DFT results

compound & system & functional & remark & specific resistance [fΩ m²] & mean electron reflection probability [%] & Landauer conductance per area [×10¹⁵ S/m²] \\
\hline
Cu/O/Cu sandwich with fcc (111) leads and an O coverage of 45.2 atoms/nm² & lower layer first, close-packed directions parallel, aligned electrodes & PBEsol + Landauer transport & the same calculation in r2SCAN missed its lab check on sharp joins of pure metals; an idealized interface; its magnetic state is unsure; a lower structure may exist & 12.0 & 93.0 & 0.07775 \\